1. tetragonal RuWTa4(110) surface (P4/mmm), film 4.5 angstroms in thickness: PBEsol mean density of states in a window of roughly ±0.2 eV centred on E_F 1.370 states/eV per atom
2. orthorhombic Ga3PdSc4 (Pmm2), neutral Ga vacancy (V_{Ga}) (site 3 of 3), 32-atom supercell, referenced to the pure elements: HSE06 (remark: doubtful: it includes the strain energy of another functional's geometry) formation energy E_f 2.1 eV
3. trigonal IrTiSi (P31m), neutral Si vacancy (V_{Si}) (next to 6 Ir and 3 Ti), 27 atoms/cell: r2SCAN+SOC (remark: doubtful: the average over energy may be far from the value at the Fermi level itself, and can even change the other way) mean density of states in a window of roughly ±0.4 eV centred on E_F 0.576 states/eV per atom
4. monoclinic TiZrSeTe3 (Pm): r2SCAN+D3(BJ) unit-cell parameter a 6.581 Å, lattice constant b 3.820 Å, cell parameter along the c axis 6.634 Å
5. tetragonal Hg2Cd2MgS5(100) surface (I-4m2), film 4.1 angstroms in thickness: HSE06 valence band maximum below the vacuum level 6.4 eV
6. tetragonal Mn2Ge (I4/mmm): v2-sregTM total magnetic moment per atom 1.3 Bohr magnetons per atom
7. orthorhombic AgCo3Nb2(010) surface (Ama2), film 4.1 angstroms in thickness: HSE06 (remark: doubtful: it includes the strain energy of another functional's geometry) surface energy 0.8 J/m²
8. monoclinic Ni3Pt2CoFe (P2/m): r²SCAN total magnetic moment per atom 1.1 Bohr magnetons per atom
9. monoclinic ZrTeS4 (P2/m): EV93 (remark: doubtful) ε_∞ (isotropic average) 10.94, static refractive index n(0) averaged over directions 3.308
10. Sc2Te (C2/m): PET-MAD-S 1.6 (machine-learned potential) enthalpy of formation -0.9 eV/atom
11. orthorhombic AlNb4C2 (Cmcm), substitutional Cd impurity at the Al site (Cd_{Al}), substituted fraction x = 1/4: r²SCAN mean density of states in a window of roughly ±0.4 eV centred on E_F 0.413 states/eV per atom
12. SrWO4 (strontium tungsten oxide), thin (010)-oriented layer, ca. 12 Å thick, in the ordered crystal's own setting: LDA electron affinity (EA) 3.4 eV
13. tetragonal Al2CuMo (P4/mmm), substitutional In impurity at the Al site (In_{Al}), with 6.25% indium: r²SCAN unit-cell parameter a 4.018 Å, cell parameter along the c axis 3.511 Å, avg. dopant–NN distance (12 neighbors) 2.779 Å, ΔV_atom/V_atom 1.529 %
14. tetragonal K2PtI6 (potassium iodoplatinate) (P4/mnc), substitutional Te impurity at the I site (Te_{I}) (5-fold site), substituted fraction x = 1/24: LDA net μ_spin per cell 1 Bohr magnetons, maximum spin magnetic moment on a single atom 0.646 Bohr magnetons
15. YScSe2 (P-3m1), neutral Se vacancy, 36-atom cell: PBEsol mean density of states in a window of roughly ±0.4 eV centred on E_F 0.669 states/eV per atom
16. monoclinic NiCoFeB3 (Pm): HSE06 mean density of states in a window of roughly ±0.4 eV centred on E_F 0.219 states/eV per atom, degree of spin polarisation around E_F -13.47 %, maximum spin magnetic moment on a single atom 2.134 Bohr magnetons